Computed values

Q: What does HSE06 ΔSCF on r²SCAN geometries give for a nearest-neighbor Be_Ga–N_As pair in GaAs (charge -1, atom: Be with 1 N at 1.77 Å and 3 As at 2.43 to 2.44 Å, part of the defect) (remark: such values missed their lab check, which had only other elements; one k-point can split like atoms by about 0.3 eV)?
A: The Be 1s BE shift referenced to the beryllium-on-gallium defect with charge -1 is 0.86 eV.